compound	case	method	remark	per-pair energy of placing charges on the bare film's surfaces by reaction with HF and elimination of H2O (negative means energetically favourable) [eV]
free-standing (101) slab of polar orthorhombic (Pca21) ZrO2 with 8 cation layers	polar axis c, 1×2 cell, with 1 × (F⁻ added on the positive face and O replaced by F on the negative face) per 74 Å² cell	r2SCAN+rVV10	not checked against measurements; includes the effect of the field from its faces' net charge; the bare film is only metastable	-4.918